revTPSS gives Al1 B3 N1 P3 (No. 6) a density of states within about 0.2 eV of the Fermi level of 0.085 states/eV per atom.

DFT (PBEsol) predicts that Ge3Si2C (Cm) (at 12 GPa) has a density of states within about 0.2 eV of the Fermi level of 0.114 states/eV per atom.

PBEsol+D3 gives CdGa3 (Cmmm) a density of states within about 0.2 eV of the Fermi level of 0.364 states/eV per atom.

DFT (r2SCAN) gives MnPdP (P-62m) (spins parallel) a density of states within about 0.2 eV of the Fermi level of 0.296 states/eV per atom, a spin polarisation near the Fermi level of 43.61 % and a largest spin moment on one atom of 3.970 μB.

HISS gives Pu2Rh2In (P4/mbm) a density of states within about 0.2 eV of the Fermi level of 0.359 states/eV per atom, a spin polarisation near the Fermi level of -0.32 % and a largest spin moment on one atom of 4.724 μB.

DFT (LDA) gives Pd7 Pt1 (No. 65) a density of states within about 0.2 eV of the Fermi level of 2.176 states/eV per atom.

DFT (PBEsol) predicts that Ge1 Zr1 (No. 62) (P = 8 GPa) has a density of states within about 0.2 eV of the Fermi level of 0.223 states/eV per atom.

WC predicts that Au2 C1 Ta2 (No. 166) has a density of states within about 0.2 eV of the Fermi level of 0.481 states/eV per atom.

DFT (PBEsol) predicts that Al1 Cu3 Ti2 (No. 65) has a density of states within about 0.2 eV of the Fermi level of 0.786 states/eV per atom, a spin polarisation near the Fermi level of 9.00 %, a shear modulus (Hill average) of 48.36 GPa, a Young's modulus (Hill average) of 130.3 GPa, a largest spin moment on one atom of 0.466 μB and a Poisson's ratio (Hill average) of 0.347.

r2SCAN+SOC predicts that Au1 In1 (No. 62) (ε_[100] = +2.4%, uniaxial) has a density of states within about 0.2 eV of the Fermi level of 0.308 states/eV per atom and a uniaxial stress, positive in tension of 0.620 GPa.

DFT (r2SCAN) predicts that Ag4 Al3 Ca2 Mg1 (No. 115) (constrained to the Ca2MgAg4Ga3 lattice) has a density of states within about 0.2 eV of the Fermi level of 0.446 states/eV per atom.

r2SCAN-L predicts that Ru4Al (I4/m) has a density of states within about 0.2 eV of the Fermi level of 1.230 states/eV per atom.

hybrid DFT (HSE06) predicts that Al1 B2 (No. 191) (ε_[1-100] = +2%, uniaxial) has a density of states within about 0.2 eV of the Fermi level of 0.106 states/eV per atom, an energy relative to the unstrained cell of 6.155 meV/atom and a uniaxial stress, positive in tension of 11.72 GPa.

DFT (PBEsol) gives Al6 Ni1 Ti1 (No. 12) (P = 2.5 GPa) a density of states within about 0.2 eV of the Fermi level of 0.420 states/eV per atom.

DFT (r2SCAN) gives GeSi8C (R3m) (on the lattice of SnSi8C) (remark: doubtful) a density of states within about 0.2 eV of the Fermi level of 0.043 states/eV per atom.

WC gives Al1 Co4 Ti5 (No. 123) (-2% (110) biaxial strain) (remark: doubtful) a density of states within about 0.2 eV of the Fermi level of 1.044 states/eV per atom and a spin polarisation near the Fermi level of 6.77 %.

OFR2 gives Ba2 Sr2 Zn1 (No. 139) (ε_[100] = +1.5%, uniaxial) a density of states within about 0.2 eV of the Fermi level of 1.248 states/eV per atom.

WC predicts that LuLiSn2 (P4/nmm) has a density of states within about 0.2 eV of the Fermi level of 0.503 states/eV per atom.

DFT (PBEsol) predicts that Ag1 Cu2 Ru1 (No. 10) (+1.2% (001) biaxial strain) has a density of states within about 0.2 eV of the Fermi level of 0.485 states/eV per atom, a mean Fermi velocity of 4.707 10⁵ m/s, an energy relative to the unstrained cell of 4.444 meV/atom and a mean in-plane stress, positive in tension of 4.381 GPa.

LDA+U predicts that Cu1 O2 (No. 63) has a density of states within about 0.2 eV of the Fermi level of 0.950 states/eV per atom.

DFT (r2SCAN) gives Eu1 Hg1 Pb1 (No. 186) a density of states within about 0.2 eV of the Fermi level of 0.332 states/eV per atom, a spin polarisation near the Fermi level of 75.10 % and a largest spin moment on one atom of 6.564 μB.

DFT (PBEsol) predicts that Fe1 Mn2 Ni1 O6 (No. 146) (constrained to the FeNiTi2O6 lattice) (remark: doubtful: the run may have ended in a false, metastable or unconverged electronic or spin state) has a density of states within about 0.2 eV of the Fermi level of 0.967 states/eV per atom, a spin polarisation near the Fermi level of -22.28 % and a largest spin moment on one atom of 3.735 μB.

rMS-RPBEl gives TiTaCo (Fmmm) (+1.5% biaxial strain in the (010) plane) a density of states within about 0.2 eV of the Fermi level of 1.111 states/eV per atom.

r2SCAN-L predicts that PdCu2Al3 (P4/mmm) (-1.6% biaxial strain in the (001) plane) has a density of states within about 0.2 eV of the Fermi level of 0.222 states/eV per atom and a mean in-plane stress, positive in tension of -0.277 GPa.